First-principles data

hybrid DFT (HSE06) predicts that NaTiO(AsO₄) (P2₁/c, #14) has a computed band gap of 4.76 eV. hybrid DFT (HSE06) predicts that Ba₃Sb₂O (Pbam, #55) has a computed least direct gap of 1.04 eV. RPA, on RPBE's structures gives the (010) surface of SmNiSi3 (Cmmm) an adsorption energy of CO in the RPA of -1.23 eV. r²SCAN+rVV10 predicts that V₅Te₄ (C2/m, #12) has a density of 6.45 g/cm³, an energy above competing phases of 32 meV/atom, a cohesive energy of 4.39 eV/atom and a states at Fermi level of 0.20 per eV per atom. hybrid DFT (HSE06) gives Na₂GeO₃ (Cmc2₁, #36) a formation energy of -1.83 eV/atom. DFT (r2SCAN) predicts that a (112̄0)-oriented MgNi₃B₂ surface (P6₄22, #181) (spin-unpolarized) has a surface energy of 2.37 J/m2. rev-vdW-DF2 gives InSiS₃ (P3̄1m, #162) a net magnetic moment of 0.00 μB/atom. r²SCAN+rVV10 predicts that a (111̄)-oriented Pt₂Bi₅ surface (C2/c, #15) has a work function of 4.24 eV.